[r2SCAN] low-density a-InGaZnO4 (ρ = 5.53 g/cm³), O atom (bonded to 3 In; to 3 In and 1 Zn without the defect; 2.70 Å from the defect) at an O vacancy (charge +2; the missing O was bonded to 3 In and 1 Zn; nearest metals In at 2.2 Å, In at 2.4 Å, In at 2.8 Å, In at 3.3 Å and Zn at 3.5 Å) (remark: such values missed their lab check; a learned potential made the glass; includes a lasting rearrangement of the glass): C_Q (e²qQ/h) of ¹⁷O = 5.37 MHz, quadrupolar asymmetry = 0.47
[LAK on r2SCAN geometries] amorphous In-Zn oxide (In:Zn = 1:3), O atom (bonded to 2 In and 2 Zn at 2.01 to 2.29 Å), defect-free, quenched sample 4 (remark: such values missed their lab check; a learned potential made the glass): C_Q (e²qQ/h) of ¹⁷O = 3.12 MHz
[r2SCAN] amorphous multicomponent oxide with In, Ga and Zn cations in a mole ratio of 4:2:3, O atom (bonded to 1 In, 1 Ga and 1 Zn at 1.82 to 2.15 Å), sample 6, generated by quenching, no defect introduced (remark: such values missed their lab check; a learned potential made the glass): C_Q (e²qQ/h) of ¹⁷O = 5.26 MHz, quadrupolar asymmetry = 0.53
[HSE06 on r2SCAN geometries] Ga2O3 with an amorphous structure, O atom (bonded to 3 Ga; 3.68 Å from the defect) at an O vacancy holding one H (charge +1; as H on metal; the missing O was bonded to 3 Ga; nearest metals Ga at 1.8 Å, Ga at 1.9 Å, Ga at 2.4 Å, Ga at 3.3 Å and Ga at 3.6 Å) (remark: such values missed their lab check; a learned potential made the glass): C_Q (e²qQ/h) of ¹⁷O = 7.22 MHz